Calculated properties

Q: What does r2SCAN shifted to the HSE06 gap give for trigonal Sr$_2$H$_2$S in P$\bar{3}$m1?
A: The optical absorption edge at 1 μm⁻¹ (direct transitions only) is 4.10 eV, the computed E$_{onset}$ − E$_g$ is 1.25 eV, the optical absorption edge at 10 μm⁻¹ (direct transitions only) is 4.24 eV, the α at 589 nm (direct transitions only) is 0.00 per μm and the maximum theoretical PV efficiency for a 0.5-micrometer-thick absorber (direct absorption only) is 0.0 %.

Q: What does r2SCAN shifted to the HSE06 gap give for RaPbTeO6 in P312?
A: The optical absorption edge at 1 μm⁻¹ (direct transitions only) is 3.87 eV, the computed E$_{onset}$ − E$_g$ is 0.68 eV, the optical absorption edge at 10 μm⁻¹ (direct transitions only) is 4.28 eV, the α at 589 nm (direct transitions only) is 0.00 per μm and the maximum theoretical PV efficiency for a 0.5-micrometer-thick absorber (direct absorption only) is 0.5 %.

Task: estimate the r2SCAN+U shifted to the HSE06 gap result for rhombohedral Ni$_2$FeTaO$_6$ in R3.
Answer: optical absorption edge at 1 μm⁻¹ (direct transitions only) 3.62 eV, computed E$_{onset}$ − E$_g$ 0.00 eV, optical absorption edge at 10 μm⁻¹ (direct transitions only) 3.77 eV, α at 589 nm (direct transitions only) 0.00 per μm and maximum theoretical PV efficiency for a 0.5-micrometer-thick absorber (direct absorption only) 0.8 %

Q: What does r2SCAN shifted to the HSE06 gap give for rhombohedral RbCeON in R3m?
A: The optical absorption edge at 1 μm⁻¹ (direct transitions only) is 3.21 eV, the computed E$_{onset}$ − E$_g$ is 0.04 eV, the optical absorption edge at 10 μm⁻¹ (direct transitions only) is 3.25 eV, the α at 589 nm (direct transitions only) is 0.00 per μm and the maximum theoretical PV efficiency for a 0.5-micrometer-thick absorber (direct absorption only) is 2.7 %.

Task: estimate the r2SCAN+rVV10 shifted to the HSE06 gap result for monoclinic GaH$_2$(BH$_4$) in C2/c.
Answer: optical absorption edge at 1 μm⁻¹ (direct transitions only) 6.40 eV, computed E$_{onset}$ − E$_g$ 0.25 eV, optical absorption edge at 10 μm⁻¹ (direct transitions only) 6.69 eV, α at 589 nm (direct transitions only) 0.00 per μm and maximum theoretical PV efficiency for a 0.5-micrometer-thick absorber (direct absorption only) 0.0 %

Q: What does r2SCAN+rVV10 shifted to the HSE06 gap give for KAuSe in Cmcm?
A: The optical absorption edge at 1 μm⁻¹ (direct transitions only) is 3.27 eV, the computed E$_{onset}$ − E$_g$ is 0.53 eV, the optical absorption edge at 10 μm⁻¹ (direct transitions only) is 3.53 eV, the α at 589 nm (direct transitions only) is 0.00 per μm and the maximum theoretical PV efficiency for a 0.5-micrometer-thick absorber (direct absorption only) is 2.4 %.

Task: estimate the r2SCAN+rVV10 shifted to the HSE06 gap result for rhombohedral KNaB$_2$Cl$_8$ in R$\bar{3}$.
Answer: optical absorption edge at 1 μm⁻¹ (direct transitions only) 7.60 eV, computed E$_{onset}$ − E$_g$ 0.10 eV, optical absorption edge at 10 μm⁻¹ (direct transitions only) 7.85 eV, α at 589 nm (direct transitions only) 0.00 per μm and maximum theoretical PV efficiency for a 0.5-micrometer-thick absorber (direct absorption only) 0.0 %

Task: estimate the r2SCAN shifted to the HSE06 gap result for tetragonal Ag$_2$MgF$_4$ in I4/mmm.
Answer: optical absorption edge at 1 μm⁻¹ (direct transitions only) 4.28 eV, computed E$_{onset}$ − E$_g$ 0.86 eV, optical absorption edge at 10 μm⁻¹ (direct transitions only) 5.94 eV, α at 589 nm (direct transitions only) 0.00 per μm and maximum theoretical PV efficiency for a 0.5-micrometer-thick absorber (direct absorption only) 0.1 %